Computed values

rev-vdW-DF2 predicts that SnZrSSe3 (Pm) (remark: doubtful) has a D(E) averaged from about 0.2 eV below to about 0.2 eV above E_F of 0.168 states/eV per atom.

DFT (PBE) predicts that the vanadium cobalt phosphide VCoP (Pnma) has a ΔH_f of -0.85 eV atom⁻¹.

DFT (PBE) gives B4NP3 (Pmm2) a minimum optical phonon frequency ω_min at the Γ point (imaginary modes negative) of 265.2 cm⁻¹.

DFT-LDA gives the Co-Cu-In compound CoCuIn (P3m1) (+1% biaxial strain in the (0001) plane) a volume of 13.4 Å3/atom.

TPSS predicts that the silver cadmium manganese chloride Ag2CdMnCl6 (R3) has a magnetization M of 0.50 Bohr magnetons per atom.

DFT (r2SCAN) predicts that CdHgSSe (Pmm2) (+1.2% biaxial strain in the (001) plane) has a calculated bandgap of 0.31 eV.

DFT (r2SCAN) predicts that the Ta-W-Mo compound Ta2WMo3 (Amm2) (+2.25% shear strain between [001] and [100]) has a D(E) averaged from about 0.2 eV below to about 0.2 eV above E_F of 0.480 states/eV per atom, a strain-induced change in total energy of 3.000 meV atom⁻¹ and a σ_shear of 2.606 GPa.

DFT (PBE) gives the tantalum niobium carbide TaNbC2 (R-3m) (+3% biaxial strain in the (0001) plane) (remark: without LO-TO splitting) a maximum zone-center phonon frequency (no LO-TO splitting) of 642 cm⁻¹.

DFT (PBEsol) gives the palladium cobalt silicide PdCoSi4 (R-3m) (at 16 GPa) a volume of 12.9 Å3/atom.

PET-OMAD-S (machine-learned potential) predicts that TiHfGe2Si2 (C2) has a bulk modulus of 125 GPa.

PBE+D3(BJ) predicts that the niobium titanium molybdenum sulfide NbTi2MoS8 (P-6m2) (-1.6% uniaxial strain along [11-20]) has a unit cell dimension c of 23.60 Å, a density of 4.181 g/cm3, a mean nearest-neighbour distance of 2.418 Å, a shortest Nb–neighbor distance in the first coordination shell of 2.449 Å, a largest Nb–ligand distance in the first coordination shell of 2.460 Å and a mean transverse normal strain of 0.429 %.

DFT (PBE) predicts that thortveitite-type dizinc pyrophosphate has a lattice constant a of 6.675 Å, a lattice parameter b of 8.390 Å, a unit cell dimension c of 4.568 Å, a density of 4.100 g/cm3, a mean nearest-neighbour distance of 1.633 Å and a lattice angle β of the conventional cell of 105.2 °. When Zn2P2O7 (α, C2/c) is measured, the density is 4.1 g/cm³ (directly measured density).

PET-OMAD-S (machine-learned potential) gives the tantalum vanadium tungsten nitride Ta3VW2N6 (Pmm2) (+1.5% biaxial strain in the (001) plane) a strain-induced change in total energy of 9.809 meV atom⁻¹ and a mean in-plane stress σ_∥ (positive = tensile) of 10.29 GPa.

DFT (r2SCAN) gives K2TaSbO6 (P4/mmm) a volume of 12.6 Å3/atom.

MACE-MPA-0 (machine-learned potential) gives willemite-II trisilicon tetranitride (I-43d) (-3% uniaxial strain along [001]) a strain-induced change in total energy of 6.877 meV atom⁻¹ and a uniaxial stress (+ tensile, − compressive) of -7.430 GPa.

DFT-LDA predicts that In2GaP3 (Cm) (-1.5% biaxial strain in the (001) plane, other dimensions held) has a mean nearest-neighbour distance of 2.390 Å, a shortest Ga–neighbor distance in the first coordination shell of 2.330 Å and a largest Ga–ligand distance in the first coordination shell of 2.357 Å.

DFT (PBEsol) gives the indium gallium aluminum arsenide In2Ga2AlAs5 (R3m) (+1% biaxial strain in the (0001) plane) a volume of 25.3 Å3/atom.

DFT (PBE) gives hafnium lead carbide MAX phase a ΔH_f of -0.65 eV atom⁻¹.

rev-vdW-DF2 gives Ge2O3H2 (R-3) an average electron effective mass of 1.05 mₑ.

WC gives MnMoN2 (P-6m2) (remark: not the ground state; doubtful: it includes the strain energy of another functional's geometry) a ΔH_f of -0.40 eV atom⁻¹.

DFT (PBE) predicts that Cs3BiSbCl9 (P3m1) has a calculated bandgap of 2.84 eV.

revTPSS predicts that PdPtSbAs (P3m1) (remark: doubtful: it includes the strain energy of another functional's geometry) has a ΔH_f of -0.30 eV atom⁻¹.

DFT (r2SCAN) gives a sheet of GeTe (-1% biaxial strain in its plane) a calculated minimum direct energy gap of 0.964 eV.

DFT (PBE) gives a sheet of ZrVS4 a D(E) averaged from about 0.2 eV below to about 0.2 eV above E_F of 0.503 states/eV per atom, an electron spin polarization in an energy window around E_F of 81.77 % and a largest local spin magnetic moment μ_spin of 0.959 Bohr magnetons.